First-principles data

| compound | space group | theory | Pb s character of the valence band edge [%] |
|---|---|---|---|
| Pb3TeI4 | P-3m1 | r2SCAN+rVV10 | 16 |
| Na<sub>2</sub>PbCl<sub>4</sub> | I4/mmm | r2SCAN+rVV10 | 29 |